compound, space group, method, interband ε2 at 0.5 eV, interband ε2 at 0.75 eV, interband ε2 at 1 eV, interband ε2 at 1.25 eV, interband ε2 at 1.5 eV, interband ε2 at 2 eV
W4Sc2Si5, "Ibam, #72", DFT (r2SCAN), 36, 26, 26, 22, 23, 22
GaMnPt2, "I4/mmm, #139", DFT (r2SCAN), 19, 18, 19, 18, 18, 17